DFT results

freestanding monolayer h-BN with adsorbed W(CO)₆, molecularly adsorbed at 0.74 per nm²; r²SCAN+rVV10; shortest nonbonded distance from O of the adsorbed species to B of the substrate surface 3.21 Å